1. CaMg2Bi2 (P-3m1): DFT (PBEsol) single-crystal elastic constant C13 21.48 GPa, single-crystal elastic constant C33 62.26 GPa, single-crystal elastic constant C44 26.16 GPa, Hill-averaged Poisson ratio 0.241, polycrystalline longitudinal sound velocity 3.508 km s⁻¹, polycrystalline shear wave velocity 2.050 km s⁻¹
2. Al3P2As (I-4m2, tetragonal): WC single-crystal elastic constant C13 62.53 GPa, single-crystal elastic constant C33 120.8 GPa, single-crystal elastic constant C44 56.41 GPa, Hill-averaged Poisson ratio 0.275, estimated Vickers hardness (empirical correlation) 6.573 GPa, polycrystalline longitudinal sound velocity 7.035 km s⁻¹
3. RbKBrI (P4/mmm, tetragonal): revPBE+D3 single-crystal elastic constant C13 3.16 GPa, single-crystal elastic constant C33 27.99 GPa, single-crystal elastic constant C44 3.43 GPa, Hill-averaged Poisson ratio 0.276, polycrystalline longitudinal sound velocity 2.527 km s⁻¹, polycrystalline shear wave velocity 1.406 km s⁻¹
4. AlBNAs (P3m1, trigonal): r2SCAN meta-GGA single-crystal elastic constant C13 51.05 GPa, single-crystal elastic constant C33 357.7 GPa, single-crystal elastic constant C44 78.89 GPa, Hill-averaged Poisson ratio 0.211, polycrystalline longitudinal sound velocity 8.539 km s⁻¹, polycrystalline shear wave velocity 5.167 km s⁻¹
5. Al3As2Sb (I-4m2, tetragonal): PBE+D3 single-crystal elastic constant C13 47.43 GPa, single-crystal elastic constant C33 94.39 GPa, single-crystal elastic constant C44 45.73 GPa, Hill-averaged Poisson ratio 0.263, estimated Vickers hardness (empirical correlation) 5.379 GPa, polycrystalline longitudinal sound velocity 5.353 km s⁻¹
6. scandium aluminate (R3c, rhombohedral): DFT (PBE) single-crystal elastic constant C13 89.43 GPa, single-crystal elastic constant C33 245.6 GPa, single-crystal elastic constant C44 96.08 GPa, Hill-averaged Poisson ratio 0.267, polycrystalline longitudinal sound velocity 8.832 km s⁻¹, polycrystalline shear wave velocity 4.982 km s⁻¹; vs experimental value: ScAlO3 (Pnma): longitudinal speed of sound 9.25 km/s (polycrystal, bulk density 4.15 g/cm3), transverse speed of sound 4.86 km/s (polycrystal, bulk density 4.15 g/cm3)
7. InGaS2 (P-6m2): DFT-LDA single-crystal elastic constant C13 13.80 GPa, single-crystal elastic constant C33 41.83 GPa, single-crystal elastic constant C44 10.46 GPa
8. PbSi5C6 (P31m, trigonal): GFN1-xTB (tight binding) single-crystal elastic constant C13 75.28 GPa, single-crystal elastic constant C33 423.3 GPa, single-crystal elastic constant C44 93.86 GPa, Hill-averaged Poisson ratio 0.240, polycrystalline longitudinal sound velocity 8.425 km s⁻¹, polycrystalline shear wave velocity 4.929 km s⁻¹